{"formula": "BiInSb2Se6", "sg": "R3m", "xc": "OFR2", "calculated band gap E_g [eV]": 0.4}
{"formula": "ZrGe2O6", "sg": "Cm", "xc": "HSE06", "calculated band gap E_g [eV]": 5.6}